DFT results

## BaYF5 [C2/c], (110) surface, ending in F over Ba, from the bulk band edges
hybrid DFT (HSE06) results
CBM depth below vacuum: -0.69 eV

## Te3SeO8 (101) [P-1], terminated by Te over O, from the bulk band edges
r2SCAN+rVV10 results
CBM depth below vacuum: 2.92 eV

## MgCdGe2P4 [I-4], (110) surface, ending in P over MgGe, from the bulk band edges
hybrid DFT (HSE06) results
CBM depth below vacuum: 3.46 eV

## AlYGeO5 (100) [Pbam], terminated by 2 O over Ge, 2 O, Y and Al2O2, from the bulk band edges
hybrid DFT (HSE06) results
CBM depth below vacuum: 2.83 eV

## WSc3O7 (001) [C2221], terminated by 2 O over ScW, from the bulk band edges
r2SCAN+U results
CBM depth below vacuum: 3.48 eV

## Na2VO8P2 (010) [P21/c], terminated by O over Na, from the bulk band edges
r2SCAN+U results
CBM depth below vacuum: 3.26 eV

## Zn4MnTe5 [Cm], (11-4) surface, ending in Zn4MnTe5 over Zn4MnTe5, from the bulk band edges
hybrid DFT (HSE06) results
CBM depth below vacuum: 3.26 eV

## RhZnF5 (001) [C2/c], terminated by a half layer of Rh over F, from the bulk band edges
hybrid DFT (HSE06) results
CBM depth below vacuum: 5.78 eV

## MnCaF6 (100) [Fm-3m], terminated by F over CaMnF4, from the bulk band edges
r2SCAN+U results
CBM depth below vacuum: 5.83 eV

## C8H8BF2LiN2O4 [P21/m], (010) surface, ending in N (out of ON) over C, 2 H, C, C, 2 H, 2 H, C, C, 2 H, C, ON, O, C, LiBF2, C, O, ON, C, 2 H, C, C, 2 H, 2 H, C, C, 2 H, C, ON and O, from the bulk band edges
hybrid DFT (HSE06) results
CBM depth below vacuum: 3.04 eV

## Sr2LaSbO6 [P21/c], (001) surface, ending in O over O and LaSb, from the bulk band edges
DFT (r2SCAN) results
CBM depth below vacuum: 0.90 eV

## strontium fluorapatite (Sr5P3O12F), (10-11) facet, terminated by a half layer of O over Sr, a half layer of O and O, from the bulk band edges
DFT (r2SCAN) results
CBM depth below vacuum: -0.14 eV

## Pt2PdCaO6 (131) [Cmmm], terminated by O over CaPtO2, from the bulk band edges
DFT (r2SCAN) results
CBM depth below vacuum: 4.72 eV

## VMg4N4 (001) [P-1], terminated by a half layer of Mg over N, from the bulk band edges
DFT (r2SCAN) results
CBM depth below vacuum: 3.05 eV

## BaBi2O6 [Fddd], (111) surface, ending in O over O, Ba and O, from the bulk band edges
hybrid DFT (HSE06) results
CBM depth below vacuum: 5.51 eV

## C2H8Cl2CuN4 (11-1) [C2/c], terminated by 3 N over H2N, from the bulk band edges
r2SCAN+rVV10 results
CBM depth below vacuum: 5.03 eV